Simulation summary

With PBE+D3(BJ), we obtain for ZrVS4 [P-6m2] (-0.5% biaxial strain in the (0001) plane) a strain normal to the (0001) plane of 0.253 %. Calculations on HfGeO4 [Cmmm] with PBEsol yield a lowest optical phonon at the zone centre (negative if imaginary) of 127.9 cm⁻¹. Calculations on wilkmanite (Ni3Se4) with r2SCAN yield a density of states within about 0.2 eV of the Fermi level of 0.521 states/eV per atom. With PET-MAD-S 1.6+D3(BJ) (machine-learned potential), we obtain for cubic PbTiO3 [Pm-3m] a bulk modulus of 180 GPa. Experimentally, PbTiO3 (tetragonal perovskite, P4mm) has a bulk modulus of 85.7 GPa (X-ray diffraction).